{"formula": "2H-BaNiO3", "sg": "P63/mmc", "case": "Cr substituting for Ni, 1 in 6", "xc": "HSE06", "calculated largest spacing between adjacent energy levels near the Fermi level [eV]": 2.769, "calculated ε(lowest unoccupied) − ε(highest occupied) [eV]": 2.769, "cell spin magnetic moment [μ_B]": 2, "largest single-site spin moment (m_max) [μ_B]": 1.736}